First-principles data

Crystal  Space group  System  Method  Distance between the Si-Si neighbours that the load stretches most (at 10% compressive strain) [Å]  Distance between the Si-Si neighbours that the load stretches most (at 12% compressive strain) [Å]  Distance between the Si-Si neighbours that the load stretches most (at 14% compressive strain) [Å]  Distance between the Si-Si neighbours that the load stretches most (at 16% compressive strain) [Å]
WSi2  I4/mmm  C11b structure, in compression along [001], other stresses relaxed  r2SCAN  2.606  2.606  2.618  2.635